Simulation summary

When the complex ion [Ir(NH3)5(H2O)]⁴⁺ dissolved in water (oct., spin mult. 2) is calculated with B3LYP-D4/C-PCM with no outer waters, the shortest bond length from Ir to ammonia is 2.051 Å, the longest bond length from Ir to ammonia is 2.099 Å and the Ir–OH2 bond length is 1.994 Å.